{"compound": "LaIr", "space_group": "P63/mmc", "system": "(10-10) surface, 3.8 Å film", "method": "PBEsol", "density of states within about 0.2 eV of the Fermi level [states/eV per atom]": 0.849}
{"compound": "Ag2Ga3Al6", "space_group": "R-3m", "system": "Cd substituting for Ga (site 1 of 2), 1 in 12", "method": "r²SCAN", "density of states within about 0.4 eV of the Fermi level [states/eV per atom]": 0.332}
{"compound": "Te2As2Se", "system": "neutral Te-on-Se antisite in a sheet, 60-atom cell", "method": "PBEsol", "electron affinity [eV]": 4.10}
{"compound": "Nb₂W", "space_group": "#139", "system": "(001) face, slab thickness = 9.7 Å", "method": "HSE03", "work function [eV]": 3.88}
{"compound": "TlTaF₆", "space_group": "#166", "method": "SevenNet-0 (machine-learned potential)", "lowest optical phonon at the zone centre (negative if imaginary) [cm⁻¹]": 11.08}
{"compound": "BaPd2SnSb", "space_group": "P4/nmm", "system": "(100) surface, 4.7 Å film", "method": "PET-MAD-S 1.6 (machine-learned potential)", "surface energy [J/m2]": 0.70}
{"compound": "Ba₂CaS₃", "space_group": "#71", "system": "(100) face, slab thickness = 8.6 Å", "method": "N12-SX", "electron affinity [eV]": 1.35}
{"compound": "MgRhZn", "space_group": "Pm", "method": "r²SCAN", "lattice constant a [Å]": 3.095, "lattice constant b [Å]": 4.267, "lattice constant c [Å]": 6.804, "density [g/cm³]": 7.309, "mean distance to the nearest neighbour [Å]": 2.643, "mean distance from Mg to its 14 nearest neighbours [Å]": 2.859}